DFT results

DFT (PBEsol) run on monoclinic ordered GaSb0.5As0.5 (Cm) finished: energy of mixing from GaAs and GaSb in the P63mc structure = 30.20 meV/atom